DFT results

Task: estimate the DFT-r2SCAN result for YNi2CuGa4 (R-3m, No. 166).
Answer: d_NN(Ni–Ga) 2.46 Å, d_NN(Cu–Ga) 2.48 Å and d_NN(Y–Ga) 2.95 Å

Q: What does r2SCAN+rVV10 give for BaGa2HfCl8 (P2/m, No. 10)?
A: The d_NN(Hf–Cl) is 2.41 Å, the d_NN(Ga–Cl) is 2.80 Å and the d_NN(Ba–Cl) is 3.06 Å.

Q: What does DFT-r2SCAN give for Sr3Zn5 (C2/m)?
A: The minimum Zn–Zn interatomic distance is 2.49 Å and the d_NN(Sr–Zn) is 3.20 Å.

Q: What does DFT-r2SCAN give for Mn3Co4Ge6 (Cmm2, No. 35)?
A: The d_NN(Co–Ge) is 2.36 Å, the d_NN(Mn–Ge) is 2.51 Å and the minimum Ge–Ge interatomic distance is 2.59 Å.